compound & system & theory & remark & Cl 2p3/2 XPS chemical shift referenced to the Cl atom bonded to Al in the free AlCl3 molecule [eV] \\
\hline
siloxane-bridged α-quartz SiO2(0001), bare & Cl atom (bonded to Al; one of 3 alike) of intact adsorbed AlCl3, θ = 0.70 nm⁻² & PBEsol ΔSCF on r²SCAN+rVV10 geometries & not checked against measurements & -1.93 \\